Computed values

compound; symmetry; method; volume [Å³ per atom]
ZrIn6; Fm-3m, No. 225; r2SCAN; 25.0
AgAlCl4; I-4, No. 82; r2SCAN+rVV10; 26.5